Simulation summary

Task: estimate the r2SCAN meta-GGA result for TaO2F (tantalum dioxyfluoride) [Imma].
Answer: energy separation between the two highest valence bands 0.00 eV